| Crystal | Space group | Case | Theory | Remark | Work function [eV] |
|---|---|---|---|---|---|
| CuNb2Se6 | - | substitutional Sb on the Se site (site 2 of 3) in a sheet, on 1 of 18 sublattice sites | HSE06 | doubtful | 5.33 |
| MgIr2Sn2 | - | film with its surfaces parallel to the (10-10) planes, thickness ≈ 12 Å, indices referred to the ordered cell | mTASK | - | 4.22 |
| CaMg2Y3(110) surface | P4/mmm, No. 123 | film thickness 10.6 Å | r2SCAN | - | 3.25 |
| Sc7Ge2Te2(010) surface | Imm2, No. 44 | film thickness 6.9 Å | optB88-vdW | - | 4.01 |
| CrRh2(010) surface | Cmcm, No. 63 | film thickness 6.8 Å | LDA | - | 5.38 |
| Ba3Pd3Cu | - | film with its surfaces parallel to the (001) planes, approximately 15 Å thick, indexed in the ordered unit cell, with Pt on the outermost Pd sites | LDA | - | 2.73 |
| MgLa3Al | - | film with its surfaces parallel to the (001) planes, film thickness ca. 11 Å, Miller indices {110} referred to the underlying tetragonal lattice | PBEsol | - | 3.27 |
| RhCoZnAl | F-43m | (110) surface, 6.2 Å film | LDA | - | 4.84 |